| formula | space group | functional | E_form [eV/atom] |
|---|---|---|---|
| gadolinium zirconate | #38 | DFT-r2SCAN | -3.74 |
| Nb₂Hf₇N₉ | #225 | DFT-PBEsol | -1.73 |